When a 3R-like WSi₂N₄ homobilayer with the stacking sequence AbBcBbA BcCaCcB (biaxial strain ε = -2%, site order: bottom to top, uppercase = anion) is calculated with rev-vdW-DF2 (remark: not checked against measurements), the valence band maximum relative to the vacuum above is -5.515 eV and the conduction band minimum relative to the vacuum above is -3.125 eV.

When 1L-HfSe₂ on polar 1L-In₂Te₃ (α-In₂Se₃ type) ((2×2)/(√3×√3)R30° supercell, polar layer strained to match, polarization pointing toward HfSe₂ on its tetrahedral side) is calculated with HSE06 on r²SCAN+rVV10 geometries (remark: not checked against measurements), the valence band maximum relative to the vacuum above (at 0.43 of the way from Γ to K in the supercell's folded zone) is -5.001 eV, the share of the valence band maximum on layer 1 from the bottom is 100 %, the share of the valence band maximum on layer 2 from the bottom is 0.00 %, the conduction band minimum relative to the vacuum above (at Γ in the supercell's folded zone) is -4.827 eV, the share of the conduction band minimum on layer 1 from the bottom is 0.00 % and the share of the conduction band minimum on layer 2 from the bottom is 100 %.

We ran DFT-LDA on a bilayer of GaSe-type Ga2SSe (S-Ga-Ga-Se from the bottom) on PtSe2 in AbC BccB stacking (sites lettered from the bottom, anions in capitals, strained to a common lattice) (remark: not checked against measurements) and found that its valence band maximum relative to the vacuum above is -5.413 eV and its conduction band minimum relative to the vacuum above is -4.198 eV.

We ran optB86b-vdW on a bilayer of SnSSe (S-Sn-Se from the bottom) on ZrSe2 in AbC BaC stacking (sites lettered from the bottom, anions in capitals, strained to a common lattice) (remark: not checked against measurements) and found that its valence band maximum relative to the vacuum above is -5.499 eV and its conduction band minimum relative to the vacuum above is -5.308 eV.